Computed values

With r2SCAN, we obtain for the (100) intermetallic Zr5Pd6Sn9 surface (P222_1, orthorhombic) a specific surface energy of 0.58 J/m².
With r2SCAN, we obtain for AlC4NSi4 (P3m1, trigonal) an elastic shear modulus of 181 GPa and a Young's modulus of 428 GPa.
Calculations on a (0001)-oriented surface of InHf4S8 (indium hafnium sulfide) (P-3m1, trigonal) with r2SCAN yield a specific surface energy of 0.04 J/m².
Calculations on a (311)-oriented surface of Ca2MgTe3 (calcium magnesium telluride) (Cmc2_1, orthorhombic) with r2SCAN+rVV10 yield a specific surface energy of 0.64 J/m².
With r2SCAN+rVV10, we obtain for TlCaF5·H2O (Cm, monoclinic) a magnetization M of 0.00 μB per atom.
With r2SCAN, we obtain for Mo3Ga2N2 (molybdenum gallium nitride) (P-6m2, hexagonal) a bulk modulus B_0 of 229 GPa.
Calculations on the (100) Ca3O12Te2Zn3 surface (Ia-3d, cubic) with r2SCAN (remark: may be polar) yield a specific surface energy of 1.53 J/m².
Calculations on Ac7BaSb5SeTe2 (P4/mmm, tetragonal) with r2SCAN+rVV10 yield a surface energy of the most stable facet and termination of 0.47 J/m² and an electron work function for the energetically most favorable surface orientation and termination of 1.52 eV.
With r2SCAN, we obtain for As2Ca3Cd2Se2 (Pnnm, orthorhombic) an elastic shear modulus of 23 GPa and a Young's modulus of 59 GPa.
Calculations on CaNi2O4 (calcium nickel oxide) (Pbcm, orthorhombic) with HSE06 yield a computed band gap of 2.26 eV.
Calculations on Sc2SiTe (Cmcm, orthorhombic) with r2SCAN yield an atomic volume of 22.1 Å³ per atom.
With DD-RSH-CAM with spin-orbit coupling, we obtain for Cd2I3 (P-3m1) a computed bandgap difference (lowest direct − fundamental, DD-RSH-CAM) of 0.25 eV.
Calculations on Lu2CrO6 (lutetium chromium oxide) (C2/c, monoclinic) with HSE06 yield a computed band gap of 2.05 eV.
With HSE06, we obtain for GaZrF7 (gallium zirconium fluoride) (P2_1, monoclinic) a computed minimum direct band gap of 8.32 eV.
With r2SCAN, we obtain for As2GeSb2Si (Pbam, orthorhombic) an atomic volume of 27.8 Å³ per atom.
With the study of doping limits (r2SCAN, against HSE06's band edges), we obtain for Ba2HfTiO6 (barium hafnium titanium oxide) (Fm-3m, cubic) a p-type dopability limit above the valence band edge of 0.86 eV and an n-type Fermi-level limit below E_C of -0.55 eV.
With r2SCAN, we obtain for PaPd6Bi (P4/mmm) a bulk modulus B_0 of 146 GPa.
With r2SCAN, we obtain for intermetallic CoNiPt (P2/m, monoclinic) an atomic volume of 12.4 Å³ per atom.
With r2SCAN, we obtain for intermetallic Ti3W2NiCu3 (I4mm, tetragonal) a Fermi velocity (RMS average) of 3.77 10⁵ m/s.
With r2SCAN+U, we obtain for KNiH9C2O10 (P-1) a formation energy per atom of -1.34 eV atom⁻¹.
With r2SCAN, we obtain for intermetallic FeRu2Al3 (Cmmm, orthorhombic) a largest atom-resolved magnetic moment of 2.44 μ_B, a magnetic polarization J of 0.00 T, an abs(P(E_F)) of 0.00 % and an energetic preference for ferromagnetism over the lowest-lying alternative ordering of -19 meV per magnetic atom.
Calculations on the (01-15) surface of TiTa4N5 (R-3m) with r2SCAN yield a work function of 3.69 eV.
With HSE06, we obtain for Al2BeCaGd2O12Si2 (I4_1/acd, tetragonal) a computed minimum direct band gap of 5.37 eV, a density of 5.27 g/cm³ and an energy above the convex hull of competing phases of 108 meV per atom.
Calculations on CaSc2S4 (calcium scandium sulfide) (Pnma, orthorhombic) with r2SCAN+U, scaled to measurement yield a Mn²⁺ luminescence energy from r2SCAN+U of 2.01 eV.